DFT-PBEsol predicts that the band of the symmetric Ga-C stretch of CH3 bonded to Ga (one mode per cell) at the reacting site before the step O-GaMe2* + H2O → O-GaMe(OH)* + CH4 (earlier: GaMe3 binds at O-H and loses Me as CH4) on amorphous InGaZnO4 with 6.9 OH per nm² (1.2 nm² cell) (remark: such values missed their lab check in r2SCAN+rVV10; one small patch, and a learned potential made the glass; noisy force constants) has a harmonic wavenumber of 527 1/cm.
r2SCAN+rVV10 predicts that a free-standing (-111) film of 6 cation layers cut from monoclinic (P21/c) HfO2 (with 2 H2O taken up on each face, doped with 1 La for Hf and 1 interstitial H per 44 Å² cell, dopants in the outermost cation layer) (remark: not checked against measurements) has an average effective coordination number of La of 5.8, an average length of the bonds formed by lanthanum of 2.433 angstrom, an average q_Bader(La) of 2.21 e, a shortest lanthanum–hydrogen distance of 2.54 angstrom and an average change in host bond vectors far from the dopant sites of 0.00 angstrom.
r2SCAN+rVV10 predicts that the removal of one surface atom as SiF4(g) on initially bare Si0.5Ge0.5(100), with buckled dimers (p(2×2)), after adsorbing 6.5 F per nm² (1.23 nm² cell) (remark: not checked against measurements; a rebuilt layer, which a real surface needn't reach; an upper bound; one random arrangement of the alloy) has an energy cost of removal at the easiest site found, with any ligands abstracted from the surface of 1.70 eV.
r2SCAN+rVV10 predicts that ZrCl4 on GaN(10-10) with every top Ga capped by one NH2 and every top N capped by one H (molecularly adsorbed at 1.01 per nm²) (remark: not checked against measurements) has an electronic adsorption energy ΔE_ads, exothermic negative of -2.38 eV.
PBEsol on HSE06 geometries gives Al incorporated on the Si sublattice adjacent to B incorporated on the Si sublattice in disilicon dinitride oxide (Si2N2O) (Cmc21) (charge -1, spin 1/2, about C1 symmetry, nucleus: B with 1 O at 1.46 Å and 3 N at 1.57 to 1.62 Å, part of the defect, 1.62 Å from the atom with the most spin) an a_iso(¹¹B) of -11.7 MHz, an axial part b of the boron-11 hyperfine tensor (where A∥ = a + 2b) of 1.66 MHz, a ¹¹B nuclear quadrupole coupling eQV_zz/h of 0.30 MHz and an integrated spin magnetization in the atom's Voronoi volume of -0.009 electrons.
HSE06 on r2SCAN geometries gives a Ga atom (bonded to 5 O at 1.88 to 2.10 Å) in amorphous In-Ga oxide (In:Ga = 2:1) (defect-free, quenched sample 5) (remark: such values missed their lab check; a learned potential made the glass) a ⁷¹Ga quadrupolar coupling constant C_Q of -17.0 MHz.
r2SCAN molecular dynamics gives the recoil ejection of Cl from the surface of initially bare TiN(111), ending in Ti, then modified (N replaced by 3 Cl: 3.2 per nm²) (kick along the outward normal to the Cl atom, which has 3 Cl-Ti bonds to the surface and is outermost, 0.93 nm² cell at 0 K, one trajectory after a recoil of 5.047 eV) an outward normal displacement of Cl at t = 10.07 fs of 0.51 angstrom, an outward normal displacement of Cl at t = 21.82 fs of 1.05 angstrom, an outward normal displacement of Cl at t = 35.43 fs of 1.58 angstrom, an outward normal displacement of Cl at t = 48.54 fs of 2.02 angstrom, an outward normal displacement of Cl at t = 65.38 fs of 2.52 angstrom and an outward normal displacement of Cl at t = 85.03 fs of 3.02 angstrom.
rev-vdW-DF2 predicts that an ordered monolayer of the carboxylic acid C11H5F17O2 (R-COOH → RCOO* + ½ H2, R = 1H,1H,2H,2H-perfluorodecyl) on bare NiAl(110) surface (2.89 molecules per square nanometre, with 1 in the computational cell) has a number of gauche torsions along the tails, Ng of 0 per cell, a mean count of surface attachment bonds of 2 per molecule and an avg. bond length, adsorbate O to substrate Al of 1.90 angstrom.